compound & space group & case & theory & remark & result & lab value \\
\hline
TaW$_2$Ti$_4$Cu$_2$ & C2/m & - & MACE-MPA-0 (machine-learned potential) & - & volume 15.6 Å³ per atom & - \\
ScPt5Sb & P4/mmm & +3.6% uniaxial strain along [100] & HSE06 & - & volume 17.4 Å³ per atom & - \\
CdGeCl$_6$ & R$\bar{3}$ & on the lattice of CdSnCl6 & r2SCAN & - & mean electron effective mass 0.53 electron masses & - \\
Mg$_5$Pt$_3$ & Cmmm & - & r2SCAN & doubtful & lattice constant a 7.022 Å & - \\
Pt$_2$FeNi$_2$Si$_2$ & C2/m & spins up-up-down & HSE06 & - & computed band gap 0.00 eV & - \\
BaScAgTe$_3$ & Cmcm & - & r2SCAN & - & volume 31.0 Å³ per atom & - \\
In$_2$S$_3$ & Cc & -1.5% uniaxial strain along [010] & HSE06 & - & computed smallest direct gap 2.739 eV; hole mass (harmonic mean over directions) 1.059 m_e; energy relative to the unstrained cell 0.427 meV/atom; uniaxial stress, positive in tension -0.303 GPa & unstrained In2S3 (β, I41/amd): smallest direct gap 2.03 eV (300 K, optical) \\
Mn$_2$MoN & R3m & -1% biaxial strain in the (11-20) plane & CHGNet 0.3.0 (machine-learned potential) & - & energy relative to the unstrained cell 1.664 meV/atom; mean in-plane stress, positive in tension -2.154 GPa & - \\
CuInSi2O6 & R3 & - & HSE06 & - & volume 9.7 Å³ per atom & - \\
BeCd2SSe2 & Cm & - & SCAN & doubtful: it includes the strain energy of another functional's geometry & formation energy -0.80 eV per atom & - \\
TiNi$_4$Au & F$\bar{4}$3m & at 5 GPa & r2SCAN & - & lattice constant a 6.597 Å; density 11.10 g/cm³; mean distance to the nearest neighbour 2.466 Å; shortest distance from Ti to its first shell of neighbours 2.735 Å; longest distance from Ti to its first shell of neighbours 2.856 Å; change in volume -2.228 % & - \\
RbKTiCl$_6$ & I$\bar{4}$ & - & r2SCAN & doubtful & mean electron effective mass 2.58 electron masses & - \\
Co$_4$Al$_3$Ge & Pmmm & -3% uniaxial strain along [001] & WC & - & volume 11.3 Å³ per atom & - \\
Pb$_2$ScNbO$_6$ & C2/m & - & mBJ & - & hole mass (harmonic mean over directions) 0.790 m_e & - \\
LiNbIrGa & F$\bar{4}$3m & - & MVS & - & computed band gap 0.55 eV & - \\
VCoGe$_2$ & P4/nmm & +1% biaxial strain in the (001) plane, other dimensions held & r2SCAN & - & mean distance to the nearest neighbour 2.482 Å; shortest distance from Co to its first shell of neighbours 2.328 Å; longest distance from Co to its first shell of neighbours 2.800 Å & - \\